Crystal, Symmetry, System, Functional, Remark, Result, lab value
Pt2Ni2Ga3Al3, Pm, -, SevenNet-l3i5 (machine-learned potential), -, volume per atom 15.3 Å3/atom, -
Co5Mn3, #229, -, DFT (PBE), -, electronic density of states near the Fermi level (within about 0.2 eV) 0.991 states/eV per atom; spin polarization near EF 3.22 %; max. atomic spin moment ms 2.935 Bohr magnetons, -
ScTaPd2Si2, R3m, -, BLYP, -, volume per atom 18.9 Å3/atom, -
GeO6Si2, #21, +1% [001] uniaxial strain, rigid-ion Morse (force field), -, strain-induced change in total energy 0.405 meV per atom; uniaxial stress (tension positive) 0.893 GPa, -
Ir3Pb2Se2, #166, -, r2SCAN meta-GGA, -, compression modulus 94 GPa, -
GeHf2O8Zr, #21, -, LAK, doubtful: it includes the strain energy of another functional's geometry, ΔEf -3.33 eV/atom, -
zinc-blende gallium(III) antimonide, #216, -, DFT-LDA, -, volume per atom 27.8 Å3/atom, -
zinc-blende gallium mononitride, -, "+2.4% (110) biaxial strain, out-of-plane dimension fixed", PW91, -, strain-induced change in total energy 18.26 meV per atom; mean in-plane stress σ∥ (positive = tensile) 9.640 GPa, -
rock-salt hafnium(IV) carbide, #225, "(001) biaxial strain, ε = -2.4%", RPBE, without LO-TO splitting, highest Γ-point phonon frequency 495 1/cm, -
AlAs6Ga5, #8, -, HSE06@PBE, -, calculated VBM–CBM gap 1.02 eV, -
LiHgP, F-43m, -, r2SCAN+D3(BJ), doubtful, Hill-averaged shear modulus GH 36.13 GPa; VRH Young's modulus 90.74 GPa; C11 100.6 GPa; C12 42.61 GPa; C44 41.85 GPa; VRH Poisson's ratio 0.256, -
Al3AsSb2, #44, "(001) biaxial strain, ε = -3%", PET-MAD-S 1.6 (machine-learned potential), -, strain-induced change in total energy 13.52 meV per atom; mean in-plane stress σ∥ (positive = tensile) -2.741 GPa, -
fluorite calcium difluoride, -, fixed CdF2 cell, DFT (PBE), -, static εr 8.3, "unstrained CaF2 (cubic, Fm-3m): static permittivity 6.81 (single crystal, 300 K)"
NaOTl, #129, -, DFT (PBE), -, electronic density of states near the Fermi level (within about 0.2 eV) 0.303 states/eV per atom, -
thallium monochloride (TlCl), #63, -, DFT (PBE), -, ΔEf -1.02 eV/atom, TlCl (Pm-3m): formation enthalpy -204.1 kJ/mol (298 K)
delta-niobium(III) nitride, -, -, WC, -, electronic density of states near the Fermi level (within about 0.2 eV) 0.436 states/eV per atom; avg. Fermi velocity vF 8.936 10⁵ m/s, -
Au14Ca6Ge7Ni, #6, -, DFT (PBE), -, lattice parameter a 9.499 Å; unit cell dimension b 4.452 Å; c-axis length 13.46 Å; conventional-cell β 91.20 degrees, -
GeInSbTe4, #119, at 6 gigapascals, r2SCAN meta-GGA, -, electronic density of states near the Fermi level (within about 0.2 eV) 0.305 states/eV per atom, -
Ag4CoFe3Pt4, #25, -, r2SCAN meta-GGA, -, magnetic moment per atom 1.12 μ_B/atom, -
InLi2Sn, #225, -, SevenNet-l3i5 (machine-learned potential), -, volume per atom 20.1 Å3/atom, -
AgLiMg2, #225, -, MACE-MPA-0 (machine-learned potential), -, compression modulus 41 GPa, -
IrNiPt2Si2, #166, at 4 gigapascals, DFT-LDA, -, volume per atom 14.2 Å3/atom, -
hexagonal cadmium monosulfide, -, -, DFT (PBE), -, lowest zone-center optical phonon frequency (negative if imaginary) 43.29 1/cm, -
BaSrTi2O6, Pm, -, PET-OMAD-S (machine-learned potential), -, volume per atom 12.3 Å3/atom, -